Calculated properties

1. diamond cubic Si (space group Fd-3m), interstitial Ru, charge 0, spin 1, about Td symmetry, nucleus: Si with 4 Si at 2.35 to 2.36 Å, 4.73 Å from the atom with the most spin, mean of 4 alike: HSE06 (remark: the isotropic part lacks core polarization) A_iso(²⁹Si) 1.10 MHz, ²⁹Si anisotropic hyperfine parameter b (with A∥ = a + 2b) -0.14 MHz